Calculated properties

An In substitutional on Hf in polar orthorhombic HfO₂ (Pca2₁) (charge -2, spin 1/2, about C1 symmetry, nucleus: O with 2 Hf at 1.97 to 2.06 Å and 1 In at 2.29 Å, 2.29 Å from the atom with the most spin) was studied in hybrid DFT (HSE06) (remark: this charge is never the stable one; the electron may be partly the host's own), where its net p spin on the atom (in its PAW sphere) equals 0.026 electrons.

Within hybrid DFT (HSE06), Ca on Al's site next to interstitial Cu in α-Al2O3 (R-3c) (charge +2, spin 1, about C1 symmetry, nucleus: O with 1 Cu at 1.92 Å and 4 Al at 1.95 to 2.11 Å, 1.92 Å from the atom with the most spin) is found to have a net p spin on the atom (in its PAW sphere) of 0.142 electrons.